Calculated properties

Formula  Method  Remark  Result
CsF (100) on RbErS₂ (0001)  r2SCAN+rVV10  -  work of separation (WoS) 0.334 J m-2; shortest nearest-neighbour distance across the interface 2.62 Å; interfacial dipole shift 1.66 eV
Fddd InOF(100) on F-43m SiGe(110)  r2SCAN+rVV10  -  work of separation (WoS) 2.05 J m-2; shortest nearest-neighbour distance across the interface 1.66 Å; interfacial dipole shift 0.713 eV
Fm-3m MgO(100) on I-42d CdSnP2(100)  r2SCAN+rVV10  -  work of separation (WoS) 0.247 J m-2; shortest nearest-neighbour distance across the interface 2.89 Å; interfacial dipole shift -0.225 eV
P4/nmm Ba2OTe(001) on Immm RbO(011)  r2SCAN+rVV10  -  work of separation (WoS) 0.207 J m-2; shortest nearest-neighbour distance across the interface 3.62 Å; interfacial dipole shift 0.539 eV
C2/c SnNb2O6(100) on Fm-3m ZrO2(110)  r2SCAN+rVV10 with HSE06 band edges  -  valence band lineup (SnNb₂O₆ measured from ZrO₂) 1.48 eV; conduction band lineup (SnNb₂O₆ measured from ZrO₂) -1.03 eV
Mg (0001) on ScF₃ (100)  r2SCAN+rVV10  -  shortest nearest-neighbour distance across the interface 1.89 Å; interfacial dipole shift -0.495 eV
HfB₂ (112̄0) on 4H SiC (112̄0)  r2SCAN+rVV10  -  shortest nearest-neighbour distance across the interface 1.71 Å; interfacial dipole shift 0.178 eV
BAs (110) covered by ThIr₅ (112̄1)  r2SCAN+rVV10 with HSE06 band edges  this method failed a lab check: a barrier's change between two metals on one substrate  Schottky barrier Φn 1.16 eV; Schottky barrier Φp 0.598 eV